* GeBi2Te4, 2D form: revTPSS electron affinity χ 4.2 eV
* antimony(III) telluride, 2D form, +1% equibiaxial in-plane strain: HSE06@PBE electron affinity χ 4.1 eV
* InS, sheet: DFT-PBE electron affinity χ 3.7 eV
* SnSb2Te4, sheet: DFT-HSE06 electron affinity χ 4.1 eV
* Sb2Se3, sheet: PW91 electron affinity χ 4.3 eV
* SnPtS4, sheet: DFT-HSE06 electron affinity χ 4.6 eV
* Mo2S3Se, 2D form: DFT-PBEsol (remark: doubtful) electron affinity χ 5.3 eV
* BiInS3, 2D form: DFT-PBE electron affinity χ 4.7 eV
* GeInSbTe4, sheet, on the lattice of GeBiSbTe4: DFT (LDA) (remark: doubtful) electron affinity χ 5.1 eV
* TiFeCl6, 2D form: optB86b-vdW electron affinity χ 5.8 eV
* Mg2SiSe6S, 2D form, +0.75% equibiaxial in-plane strain: DFT-HSE06 (remark: doubtful: the cells may differ in a second way, such as a distortion that only some of them made, so their differences needn't come from the stated change) electron affinity χ 4.9 eV
* SnGeSeTe, 2D form: PBE+D3(BJ) (remark: doubtful) electron affinity χ 3.5 eV